Computed values

1. NaSiNS (Pca21): r2SCAN net moment 0.00 μB/atom
2. Ir2Hg2O7 (No. 227), spins: c: HSE06 with spin-orbit coupling, spins along c band gap by HSE06 with spin-orbit coupling 0.45 eV, inversion energy by HSE06 (negative if inverted) 0.74 eV
3. Sn2CdIr6B3 (No. 189): r2SCAN net moment 0.00 μB/atom
4. Ta3NdO9 (No. 11): r2SCAN hole self-trapping energy 1.03 eV, depth of the self-trapped hole's level 2.45 eV
5. TiCo2Si4O12 (No. 2): r²SCAN+U+rVV10 (remark: the magnetic order is undecided) net moment 0.32 μB/atom
6. Pb3Pd5(011) surface (No. 59): r2SCAN surface energy 0.83 J/m2
7. GaNa3P2 (No. 72): r2SCAN energy of formation -0.54 eV/atom
8. In6Au5Se12I (No. 42): HSEsol volume 29.0 Å³/atom
9. InZn12Cs7Se16(001) surface (No. 1), alternative slab cut: r²SCAN+rVV10 (remark: may be polar) surface energy 0.74 J/m2
10. Cs2C14As3 (No. 2): r²SCAN+rVV10 net moment 0.00 μB/atom
11. L12 AgPd3: r2SCAN density 11.48 g/cm³, energy above competing phases 10 meV/atom, cohesive energy 3.82 eV/atom, states at Fermi level 0.96 per eV per atom
12. NiMgAs (No. 62): r²SCAN+rVV10 net moment 0.00 μB/atom